DFT results

According to r2SCAN, a defect pair of O-site C and the O vacancy in monoclinic Ga2O3 (charge -2, at a 4-fold site of O and a 3-fold site of O, C1 symmetry, local vibrational mode: the only one, mainly a stretch of Ga-C) (remark: its lab check passed, but had no case like this) has an isotope shift of the harmonic wavenumber (¹³C in place of ¹²C at the defect's C) of -32.3 cm-1.

According to r2SCAN, Hf on Al's site next to interstitial N in wurtzite AlN (space group P63mc) (charge -2, Cs symmetry, local vibrational mode: the 2nd highest of 3, mostly of atoms other than the defect's N) has an isotope shift of the harmonic wavenumber (¹⁵N in place of ¹⁴N at the defect's N) of -2.7 cm-1 and an isotope shift of the harmonic wavenumber (¹⁵N in place of ¹⁴N at an N 2.31 Å from the defect's N) of -26.8 cm-1.

According to r2SCAN, an O self-interstitial in alpha-Al2O3 (charge -2, C2 symmetry, local vibrational mode: the 2nd highest of 2, mostly of atoms other than the defect's O) (remark: its lab check passed, but had no case like this) has an isotope shift of the harmonic wavenumber (¹⁸O in place of ¹⁶O at the defect's O) of -4.2 cm-1.

According to r2SCAN, a defect pair of the Ga vacancy and H at an interstitial site in monoclinic GaInO4Zn (space group P2/m, monoclinic) (Ga and Zn ordered in rows, charge -2, Cs symmetry, local vibrational mode: the highest of 3, mainly a stretch of O-H) has an isotope shift of the harmonic wavenumber (D in place of the defect's H) of -928.2 cm-1, a harmonic H/D wavenumber ratio (D in place of the defect's H) of 1.373 and an isotope shift of the harmonic wavenumber (¹⁸O in place of ¹⁶O at an O 0.98 Å from the defect's H) of -11.4 cm-1.

At the r2SCAN level, Si on C's site in 4H-SiC (space group P63mc) (4H polytype, charge 0, C3v symmetry, local vibrational mode: the highest of 2, mainly a stretch of Si-Si, in a phonon gap) (remark: its lab check passed, but had no case like this) shows an isotope shift of the harmonic wavenumber (³⁰Si in place of ²⁸Si at the defect's Si) of -10.1 cm-1 and an isotope shift of the harmonic wavenumber (³⁰Si in place of ²⁸Si at a Si 2.15 Å from the defect's Si) of -7.1 cm-1.

According to r2SCAN, a defect pair of O-site C and Hf-site Sr in monoclinic HfO2 (charge +2, at a 3-fold site of O, C1 symmetry, local vibrational mode: the 2nd highest of 3, mainly a stretch of O-C) (remark: its lab check passed, but had no case like this) has an isotope shift of the harmonic wavenumber (¹³C in place of ¹²C at the defect's C) of -28.4 cm-1 and an isotope shift of the harmonic wavenumber (¹⁸O in place of ¹⁶O at an O 1.35 Å from the defect's C) of -15.4 cm-1.

According to r2SCAN, S on Si's site next to interstitial N in diamond cubic Si (space group Fd-3m) (charge +1, Cs symmetry, local vibrational mode: the 3rd highest of 3, mostly of atoms other than the defect's N and S) has an isotope shift of the harmonic wavenumber (¹⁵N in place of ¹⁴N at the defect's N) of -1.9 cm-1 and an isotope shift of the harmonic wavenumber (³⁰Si in place of ²⁸Si at a Si 1.76 Å from the defect's N) of -10.3 cm-1.

At the r2SCAN level, N on O's site next to interstitial Li in α-quartz SiO2 (space group P3221) (charge +1, C1 symmetry, local vibrational mode: the only one, in a phonon gap) (remark: its lab check passed, but had no case like this) shows an isotope shift of the harmonic wavenumber (¹⁵N in place of ¹⁴N at the defect's N) of -13.9 cm-1 and an isotope shift of the harmonic wavenumber (¹⁸O in place of ¹⁶O at a nearby O) of -28.0 cm-1.

At the r2SCAN level, a defect pair of the Sn vacancy and H at an interstitial site in rutile O2Sn (charge -3, C1 but nearly Cs symmetry, local vibrational mode: the 2nd highest of 3 found about its light atoms, a bend or wag of H across its bond to O) (remark: further local modes may be missing) shows an isotope shift of the harmonic wavenumber (¹⁸O in place of ¹⁶O at an O 0.98 Å from the defect's H) of -6.3 cm-1.

At the r2SCAN level, a defect pair of Ga-site B and Ga-site Mg in wurtzite GaN (space group P63mc, hexagonal) (charge -1, C1 symmetry, local vibrational mode: the highest of 8) shows an isotope shift of the harmonic wavenumber (¹⁰B in place of ¹¹B at the defect's B) of 20.9 cm-1 and an isotope shift of the harmonic wavenumber (¹⁵N in place of ¹⁴N at an N 1.59 Å from the defect's B) of -3.8 cm-1.

According to r2SCAN, a defect pair of O-site F and O-site N in bixbyite In2O3 (charge 0, C1 symmetry, local vibrational mode: the only one) (remark: its lab check passed, but had no case like this) has an isotope shift of the harmonic wavenumber (¹⁵N in place of ¹⁴N at the defect's N) of -17.9 cm-1.

According to r2SCAN, a defect pair of H at an interstitial site and H at an interstitial site in cubic AsB (space group F-43m, cubic) (charge 0, C3v symmetry, local vibrational mode: the 6th highest of 6, mostly of atoms other than the defect's H and H, in a phonon gap) (remark: its lab check passed, but had no case like this; the cell may be too small) has an isotope shift of the harmonic wavenumber (D in place of H at both of the defect's H) of -14.2 cm-1, a harmonic H/D wavenumber ratio (D in place of H at both of the defect's H) of 1.032 and an isotope shift of the harmonic wavenumber (¹⁰B in place of ¹¹B at a B 1.18 Å from the defect's H) of 19.0 cm-1.

According to r2SCAN, Be on In's site next to interstitial H in zinc-blende InP (space group F-43m) (charge 0, C3v symmetry, local vibrational mode: the 2nd highest of 7 found about its light atoms, 2-fold degenerate) (remark: further local modes may be missing) has an isotope shift of the harmonic wavenumber (D in place of the defect's H) of -3.9 cm-1 and a harmonic H/D wavenumber ratio (D in place of the defect's H) of 1.007.

According to r2SCAN, a defect pair of O-site C and H at an interstitial site in m-O2Zr (charge +3, at a 3-fold site of O, C1 symmetry, local vibrational mode: the 3rd highest of 5, a bend or wag of H across its bond to C) has an isotope shift of the harmonic wavenumber (¹³C in place of ¹²C at the defect's C) of -7.2 cm-1 and an isotope shift of the harmonic wavenumber (¹⁸O in place of ¹⁶O at an O 1.46 Å from the defect's C) of -3.8 cm-1.

According to r2SCAN, a defect pair of Si-site C and Si-site P in beta-N4Si3 (charge +1, Cs symmetry, local vibrational mode: the 3rd highest of 5) has an isotope shift of the harmonic wavenumber (¹³C in place of ¹²C at the defect's C) of -26.8 cm-1.

At the r2SCAN level, a defect pair of Ge-site P and H at an interstitial site in zinc-blende Si0.5Ge0.5 (an ordered alloy, charge 0, C3v symmetry, local vibrational mode: the highest of 4, mainly a stretch of Si-H) shows an isotope shift of the harmonic wavenumber (D in place of the defect's H) of -525.6 cm-1, a harmonic H/D wavenumber ratio (D in place of the defect's H) of 1.395 and an isotope shift of the harmonic wavenumber (³⁰Si in place of ²⁸Si at a Si 1.54 Å from the defect's H) of -1.6 cm-1.